DFT results

zinc-blende InP (space group F-43m), Be on In's site next to interstitial H, charge 0, C3v symmetry
functional: HSE06 at r2SCAN's lattice
remark: further local modes may be missing
defect bond length d_H-P from a single-k-point calculation in the 64-site supercell: 1.417 angstrom
defect bond length d_Be-H from a single-k-point calculation in the 64-site supercell: 2.079 angstrom

cubic GaP, vacancy–hydrogen defect pair (Vac_Ga–H_i), 0 charge state, C_3v configuration
functional: PBEsol at r2SCAN's lattice
defect bond length d_H-P from a single-k-point calculation in the 64-site supercell: 1.442 angstrom